Computed values

MACE-MPA-0 (machine-learned potential) predicts that CaMg₅As₄ [No. 164] (-4.5% biaxial strain in the (10-10) plane, other dimensions held) has a lowest q = 0 optical phonon frequency ν_opt (minus sign if imaginary) of 70.91 1/cm.
DFT (PBEsol) predicts that HfGe₃Si₂N₈ [No. 160] has a lowest q = 0 optical phonon frequency ν_opt (minus sign if imaginary) of 134.8 1/cm, a direction-averaged optical dielectric constant of 7.104, a 300 K lattice thermal conductivity (LTC) transverse to the c axis of 11.22 W/m-K and a direction-averaged n(0) of 2.665.
PET-OMat-S (machine-learned potential) gives SrPb₂Bi [No. 123] (+1.6% biaxial strain in the (110) plane) a lowest q = 0 optical phonon frequency ν_opt (minus sign if imaginary) of 16.91 1/cm.
MACE-MPA-0 (machine-learned potential) gives YRu₂GaSi [No. 107] a lowest q = 0 optical phonon frequency ν_opt (minus sign if imaginary) of 99.11 1/cm.